{"compound": "reaction Co(acac)3(g) + 2 Si2Cl6(g) + 3/2 H2(g) → CoSi(s) + 3 SiCl4(g) + 6 C2H4(g) + 3 CO2(g)", "system": "acac: acetylacetonate", "method": "optB88-vdW//rev-vdW-DF2", "remark": "this method missed its lab check, putting depositions too far uphill", "ZPE-uncorrected reaction energy (electronic energies only) [eV]": 3.10, "Gibbs reaction energy at 200 °C, all gases at 1 bar each [eV]": -2.82, "Gibbs reaction energy at 300 °C, all gases at 1 bar each [eV]": -3.97, "Gibbs reaction energy at 400 °C, all gases at 1 bar each [eV]": -5.10}
{"compound": "reaction Mo(acac)3(g) + 3/2 Si2H6(g) → Mo(s) + 3 SiH3OC(CH3)(CHC(CH3)(O))(g)", "system": "acac: acetylacetonate", "method": "rev-vdW-DF2", "remark": "this method missed its lab check, putting depositions too far uphill", "ZPE-uncorrected reaction energy (electronic energies only) [eV]": -0.27, "Gibbs reaction energy at 200 °C, all gases at 1 bar each [eV]": -0.69, "Gibbs reaction energy at 300 °C, all gases at 1 bar each [eV]": -0.79, "Gibbs reaction energy at 400 °C, all gases at 1 bar each [eV]": -0.88}
{"compound": "reaction MoO2Br2(g) + 5 SiH3CH3(g) → MoSi2(s) + SiBr2(g) + 2 SiO(g) + 15/2 H2(g) + 5 CH3(g)", "method": "RPBE//rev-vdW-DF2", "remark": "this method missed its lab check, putting depositions too far uphill", "ZPE-uncorrected reaction energy (electronic energies only) [eV]": 12.30, "Gibbs reaction energy at 200 °C, all gases at 1 bar each [eV]": 5.62, "Gibbs reaction energy at 300 °C, all gases at 1 bar each [eV]": 4.42, "Gibbs reaction energy at 400 °C, all gases at 1 bar each [eV]": 3.21}
{"compound": "reaction Ni(iPr-dad)2(g) + Al(CH3CH(CH2)CH3)3(g) → NiAl(s) + 8 CH3CCH(g) + 4 HCN(g) + 23/2 H2(g)", "system": "iPr-dad: 1,4-diisopropyl-1,4-diazabutadiene", "method": "rev-vdW-DF2", "remark": "this method missed its lab check, putting depositions too far uphill", "ZPE-uncorrected reaction energy (electronic energies only) [eV]": 26.65, "Gibbs reaction energy at 200 °C, all gases at 1 bar each [eV]": 7.71, "Gibbs reaction energy at 300 °C, all gases at 1 bar each [eV]": 4.48, "Gibbs reaction energy at 400 °C, all gases at 1 bar each [eV]": 1.23}
{"compound": "reaction Rh(EtCp)(cod)(g) + 15 (CH3)2NNH2(g) → Rh(s) + 15 CH3NCH2(g) + 15 HCN(g) + 51/2 H2(g)", "system": "cod: 1,5-cyclooctadiene", "method": "r2SCAN+rVV10//rev-vdW-DF2", "remark": "this method missed its lab check, putting depositions too far uphill", "ZPE-uncorrected reaction energy (electronic energies only) [eV]": 33.02, "Gibbs reaction energy at 200 °C, all gases at 1 bar each [eV]": -2.09, "Gibbs reaction energy at 300 °C, all gases at 1 bar each [eV]": -7.86, "Gibbs reaction energy at 400 °C, all gases at 1 bar each [eV]": -13.70}
{"compound": "reaction TaCp(CO)4(g) + 3 Al(C2H5)3(g) → Al3Ta(s) + CpH(g) + 9 C2H4(g) + 4 CO(g) + 4 H2(g)", "method": "optB88-vdW//rev-vdW-DF2", "remark": "this method missed its lab check, putting depositions too far uphill", "ZPE-uncorrected reaction energy (electronic energies only) [eV]": 10.96, "Gibbs reaction energy at 200 °C, all gases at 1 bar each [eV]": 0.75, "Gibbs reaction energy at 300 °C, all gases at 1 bar each [eV]": -1.08, "Gibbs reaction energy at 400 °C, all gases at 1 bar each [eV]": -2.89}
{"compound": "reaction Ru(C6H6)(chd)(g) → Ru(s) + chd(g) + C6H6(g)", "system": "chd: 1,3-cyclohexadiene", "method": "r2SCAN+rVV10//rev-vdW-DF2", "remark": "this method missed its lab check, putting depositions too far uphill", "ZPE-uncorrected reaction energy (electronic energies only) [eV]": -0.75, "Gibbs reaction energy at 200 °C, all gases at 1 bar each [eV]": -1.55, "Gibbs reaction energy at 300 °C, all gases at 1 bar each [eV]": -1.71, "Gibbs reaction energy at 400 °C, all gases at 1 bar each [eV]": -1.86}
{"compound": "reaction Pt(PF3)4(gas) + 1/2 Si2H6(gas) ⟶ PtSi(solid) + 4 PF3(gas) + 3/2 H2(gas)", "method": "optB88-vdW//rev-vdW-DF2", "remark": "this method missed its lab check, putting depositions too far uphill", "ZPE-uncorrected reaction energy (electronic energies only) [eV]": 0.19, "Gibbs reaction energy at 200 °C, all gases at 1 bar each [eV]": -2.85, "Gibbs reaction energy at 300 °C, all gases at 1 bar each [eV]": -3.42, "Gibbs reaction energy at 400 °C, all gases at 1 bar each [eV]": -3.98}